We ran r²SCAN+rVV10 on rescaled rev-vdW-DF2 geometries on the Cu(100) slab with a single Br-for-Cu substitution at 5.4 Å depth (remark: the same calculation in rev-vdW-DF2 missed its lab check on pure metals) and found that its E_f(Br_Cu) vs. HBr(g) − 0.5 H2(g) and solid Cu is 2.47 eV. We ran r²SCAN+rVV10 on rescaled rev-vdW-DF2 geometries on Mo in place of one Ir atom 2.2 Å below the Ir(111) surface (remark: the same calculation in rev-vdW-DF2 missed its lab check on pure metals) and found that its substitutional formation energy E_form (Mo supplied by solid molybdenum, Ir removed to solid iridium) is -1.82 eV and its energy of segregation from the corresponding site 4.4 Å deep to this site (negative if favorable) is -0.50 eV. We ran rev-vdW-DF2 on the Pd(111) slab with a single I-for-Pd substitution at 2.3 Å depth (remark: this method missed its lab check on pure metals) and found that its E_f(I_Pd) vs. HI(g) − 0.5 H2(g) and solid Pd is 0.10 eV and its energy of segregation from the corresponding site 4.5 Å deep to this site (negative if favorable) is -0.11 eV. We ran PBEsol on r²SCAN geometries on Rh substituting for Ta in amorphous Ni50Ta50 (mean over sites) (remark: not checked against measurements; a learned potential made the glass; only 2 sites gave a value) and found that its substitutional energy with respect to bulk rhodium and bulk tantalum is -0.87 eV. We ran rev-vdW-DF2 on Cl_Co in CoSi(100) (Co/Si-terminated, site depth 3.0 Å) (Cl relaxes off the site) (remark: this method missed its lab check on pure metals; the clean slab may be magnetic) and found that its ΔE_sub for μ(Cl) = E(HCl gas) − ½ E(H2 gas) and μ(Co) = E(FM solid Co) is 5.07 eV. We ran rev-vdW-DF2 on the Al-terminated RuAl(100) slab with one Ru atom substituted for Al in its uppermost atomic plane (remark: this method missed its lab check on pure metals; magnetic, but relaxed without spin) and found that its substitutional formation energy E_form (Ru supplied by solid ruthenium, Al removed to solid aluminum) is 2.78 eV. We ran BEEF-vdW on rescaled rev-vdW-DF2 geometries on the Mo(110) slab with a single Br-for-Mo substitution at 2.1 Å depth (remark: the same calculation in rev-vdW-DF2 missed its lab check on pure metals) and found that its E_f(Br_Mo) vs. HBr(g) − 0.5 H2(g) and solid Mo is 3.99 eV and its energy of segregation from the corresponding site 4.4 Å deep to this site (negative if favorable) is 0.24 eV. When Ga-substituted IrSi(011) (Si-terminated, one Si → Ga, site depth 1.5 Å) (axes b < a < c) is calculated with RPBE on rescaled rev-vdW-DF2 geometries (remark: the same calculation in rev-vdW-DF2 missed its lab check on pure metals), the Ga-on-Si defect formation energy E_f (chemical potentials: gas-phase GaH3 − 3/2 H2 for Ga, elemental solid for Si) is -0.19 eV and the energy of segregation from the corresponding site 4.5 Å deep to this site (negative if favorable) is 0.02 eV. When the Si-terminated (021) surface of C49-TiSi2 containing one Pt-on-Ti point defect at a depth of 1.0 Å (axes a < c < b) is calculated with r²SCAN+rVV10 on rescaled rev-vdW-DF2 geometries (remark: the same calculation in rev-vdW-DF2 missed its lab check on pure metals; the real surface would probably be partly covered by its own adatoms), the substitutional formation energy E_form (Pt supplied by solid platinum, Ti removed to solid titanium) is 0.85 eV and the energy of segregation from the corresponding site 4.5 Å deep to this site (negative if favorable) is -1.74 eV. When Sb-substituted CoSi2(111) (Si-terminated, one Si → Sb, site depth 6.1 Å) is calculated with RPBE on rescaled rev-vdW-DF2 geometries (remark: the same calculation in rev-vdW-DF2 missed its lab check on pure metals; the thin clean slab is slightly more stable with its upper planes slid), the Sb-on-Si defect formation energy E_f (chemical potentials: gas-phase SbH3 − 3/2 H2 for Sb, elemental solid for Si) is 0.71 eV. We ran BEEF-vdW on rescaled rev-vdW-DF2 geometries on Si in place of one Ru atom 4.6 Å below the Ru(10-10) surface (remark: the same calculation in rev-vdW-DF2 missed its lab check on pure metals) and found that its substitutional formation energy E_form (Si supplied by solid silicon, Ru removed to solid ruthenium) is -0.38 eV. When Zr in place of one Ir atom 4.4 Å below the Al/Ir-terminated IrAl(110) surface is calculated with rev-vdW-DF2 (remark: this method missed its lab check on pure metals), the substitutional formation energy E_form (Zr supplied by solid zirconium, Ir removed to solid iridium) is 2.13 eV. When Cu in place of one Pt atom 4.6 Å below the Pt(111) surface is calculated with r²SCAN+rVV10 on rescaled rev-vdW-DF2 geometries (remark: the same calculation in rev-vdW-DF2 missed its lab check on pure metals), the substitutional formation energy E_form (Cu supplied by solid copper, Pt removed to solid platinum) is -0.61 eV. When Cl in place of one Si atom in the top plane of the Si-terminated ZrSi2(021) surface (axes c < a < b, Cl relaxes off the site) is calculated with rev-vdW-DF2 (remark: this method missed its lab check on pure metals), the E_f(Cl_Si) vs. HCl(g) − 0.5 H2(g) and solid Si is -1.81 eV and the energy of segregation from the corresponding site 5.6 Å deep to this site (negative if favorable) is -3.72 eV. We ran BEEF-vdW on rescaled rev-vdW-DF2 geometries on the F_Al defect 2.7 Å beneath the Al-terminated (110) surface of γ-TiAl (indices of the four-atom cell, F relaxes off the site) (remark: the same calculation in rev-vdW-DF2 missed its lab check on pure metals) and found that its E_f(F_Al) vs. HF(g) − 0.5 H2(g) and solid Al is 1.74 eV and its energy of segregation from the corresponding site 5.5 Å deep to this site (negative if favorable) is -0.09 eV. We ran r²SCAN+rVV10 on rescaled rev-vdW-DF2 geometries on Si-terminated tetragonal WSi2(112) with one W atom 1.2 Å below the surface replaced by Mg (Mg relaxes off the site) (remark: the same calculation in rev-vdW-DF2 missed its lab check on pure metals) and found that its substitutional formation energy E_form (Mg supplied by solid magnesium, W removed to solid tungsten) is 1.98 eV and its energy of segregation from the corresponding site 5.1 Å deep to this site (negative if favorable) is -0.52 eV. When As in place of one Si atom in the top plane of the Mo/Si-terminated tetragonal MoSi2(110) surface is calculated with rev-vdW-DF2 (remark: this method missed its lab check on pure metals), the As-on-Si defect formation energy E_f (chemical potentials: gas-phase AsH3 − 3/2 H2 for As, elemental solid for Si) is -0.74 eV and the energy of segregation from the corresponding site 4.5 Å deep to this site (negative if favorable) is -0.67 eV. We ran r²SCAN+rVV10 on rescaled rev-vdW-DF2 geometries on the W(110) slab with a single I-for-W substitution at 4.4 Å depth (remark: the same calculation in rev-vdW-DF2 missed its lab check on pure metals) and found that its E_f(I_W) vs. HI(g) − 0.5 H2(g) and solid W is 5.20 eV. When Rh substituting for Hf in amorphous Hf41Si11N48 (mean over sites) is calculated with r2SCAN meta-GGA (remark: not checked against measurements; a learned potential made the glass), the substitutional energy with respect to bulk rhodium and bulk hafnium is 2.36 eV. We ran RPBE on rescaled rev-vdW-DF2 geometries on C in place of one Si atom in the top plane of the Si-terminated NbSi2(10-12) surface (C relaxes off the site) (remark: the same calculation in rev-vdW-DF2 missed its lab check on pure metals) and found that its energy cost of replacing one silicon atom by carbon, relative to gaseous CH4 less 2 H2 and to solid silicon is 3.29 eV and its energy of segregation from the corresponding site 4.1 Å deep to this site (negative if favorable) is -1.34 eV. We ran RPBE on r²SCAN geometries on Al substituting for Ru in amorphous Ru80P20 (mean over sites) (remark: not checked against measurements; a learned potential made the glass) and found that its substitutional energy with respect to bulk aluminum and bulk ruthenium is -1.21 eV. We ran BEEF-vdW on rescaled rev-vdW-DF2 geometries on I in place of one Ti atom 4.5 Å below the Ti(0001) surface (remark: the same calculation in rev-vdW-DF2 missed its lab check on pure metals; magnetic, but relaxed without spin) and found that its E_f(I_Ti) vs. HI(g) − 0.5 H2(g) and solid Ti is 0.69 eV. We ran RPBE on rescaled rev-vdW-DF2 geometries on Ga in place of one Si atom in the top plane of the Si-terminated MnP-type RhSi(011) surface (axes b < a < c) (remark: the same calculation in rev-vdW-DF2 missed its lab check on pure metals) and found that its Ga-on-Si defect formation energy E_f (chemical potentials: gas-phase GaH3 − 3/2 H2 for Ga, elemental solid for Si) is -1.00 eV and its energy of segregation from the corresponding site 4.2 Å deep to this site (negative if favorable) is -0.59 eV. We ran r2SCAN meta-GGA on Rh substituting for Ta in amorphous Ru37Ta37N26 (mean over sites) (remark: not checked against measurements; a learned potential made the glass; only 2 sites gave a value) and found that its substitutional energy with respect to bulk rhodium and bulk tantalum is 1.70 eV.